Calculated properties

Ti2Nb3VN6 (P3m1), +2% biaxial strain in the (0001) plane; DFT-PBEsol; electronic density of states near the Fermi level (within about 0.4 eV): 0.541 states/eV per atom; energy relative to the unstrained structure: 10.45 meV per atom; mean in-plane stress (negative in compression): 8.359 GPa
EuBi3 (P4/mmm); DFT-r2SCAN; electronic density of states near the Fermi level (within about 0.4 eV): 0.864 states/eV per atom; max. atomic spin moment ms: 6.889 Bohr magnetons
Al4ZrC4 (P-3m1); r2SCAN+D3(BJ); electronic density of states near the Fermi level (within about 0.4 eV): 0.104 states/eV per atom
Ta4WN4Cl4 (P3m1), at 2 gigapascals; vdW-DF-cx; electronic density of states near the Fermi level (within about 0.4 eV): 0.518 states/eV per atom
Mo3ReS8 (Pmm2); DFT-PBEsol; electronic density of states near the Fermi level (within about 0.4 eV): 0.278 states/eV per atom
Si2CGe (P3m1), -3% equibiaxial strain in (0001); DFT-PBE; electronic density of states near the Fermi level (within about 0.4 eV): 0.271 states/eV per atom; mean in-plane stress (negative in compression): -4.748 GPa
WMoIrO9 (P4mm); DFT-PBE; electronic density of states near the Fermi level (within about 0.4 eV): 0.316 states/eV per atom
Mo3W5N8 (C2/m), ε = +2.4% along [001], all other strain components zero; DFT-PBE; electronic density of states near the Fermi level (within about 0.4 eV): 0.466 states/eV per atom; energy relative to the unstrained structure: 13.72 meV per atom; applied uniaxial stress (σ > 0 for tension): 17.94 GPa
NbAl5 (R-3c); DFT-PBEsol (remark: doubtful: the average over energy may be far from the value at the Fermi level itself, and can even change the other way); electronic density of states near the Fermi level (within about 0.4 eV): 0.296 states/eV per atom
Au2Ag3In5Bi2 (Cm); DFT-r2SCAN; electronic density of states near the Fermi level (within about 0.4 eV): 0.344 states/eV per atom
MnFe2Co4Ni5 (Pmmm), ε_[001] = +1.2%, uniaxial; r2SCAN+rVV10; electronic density of states near the Fermi level (within about 0.4 eV): 0.685 states/eV per atom; spin polarisation in the vicinity of the Fermi level: -53.02 %; max. atomic spin moment ms: 3.213 Bohr magnetons
NbWMo2S8 (Pmm2); WC; electronic density of states near the Fermi level (within about 0.4 eV): 0.289 states/eV per atom
ZrTiSi2 (Pm); DFT-PBE; electronic density of states near the Fermi level (within about 0.4 eV): 0.367 states/eV per atom
Ti2S3Te (R-3m); DFT-PBEsol; electronic density of states near the Fermi level (within about 0.4 eV): 0.339 states/eV per atom
cubic PdSe2, -0.8% equibiaxial strain in (111); DFT-PBE; electronic density of states near the Fermi level (within about 0.4 eV): 0.565 states/eV per atom; energy relative to the unstrained structure: 0.985 meV per atom; mean in-plane stress (negative in compression): -0.867 GPa
Zr2SSe2Te (P3m1), ε_[1-100] = +2%, uniaxial; r2SCAN+rVV10; electronic density of states near the Fermi level (within about 0.4 eV): 0.327 states/eV per atom
Zr2WMoS8 (P3m1); vdW-DF-C09 (remark: doubtful); electronic density of states near the Fermi level (within about 0.4 eV): 0.163 states/eV per atom
CuAlMo2Se8 (P2); DFT-PBEsol; electronic density of states near the Fermi level (within about 0.4 eV): 0.573 states/eV per atom
In6GaTe6Se (R3m), -1% equibiaxial strain in (0001); DFT-PBEsol; electronic density of states near the Fermi level (within about 0.4 eV): 0.397 states/eV per atom; mean in-plane stress (negative in compression): -0.680 GPa
LiMn2O3 (C2/c); PW91 (remark: not the ground state); electronic density of states near the Fermi level (within about 0.4 eV): 0.345 states/eV per atom; spin polarisation in the vicinity of the Fermi level: -5.07 %; max. atomic spin moment ms: 4.070 Bohr magnetons
PtPd (Imma); DFT-PBE (remark: doubtful); electronic density of states near the Fermi level (within about 0.4 eV): 1.612 states/eV per atom
B2NP (P3m1), at 2 gigapascals; DFT-PBEsol (remark: doubtful: the average over energy may be far from the value at the Fermi level itself, and can even change the other way); electronic density of states near the Fermi level (within about 0.4 eV): 0.231 states/eV per atom
RuFe2Pd (P4/mmm), -0.8% equibiaxial strain in (001); DFT-PBE (remark: doubtful); electronic density of states near the Fermi level (within about 0.4 eV): 1.236 states/eV per atom; max. atomic spin moment ms: 2.978 Bohr magnetons; energy relative to the unstrained structure: 1.135 meV per atom; mean in-plane stress (negative in compression): -1.346 GPa
NbWTi2O8 (P2/m), +2% equibiaxial strain in (010); DFT-PBE; electronic density of states near the Fermi level (within about 0.4 eV): 0.490 states/eV per atom; energy relative to the unstrained structure: 9.580 meV per atom; mean in-plane stress (negative in compression): 7.204 GPa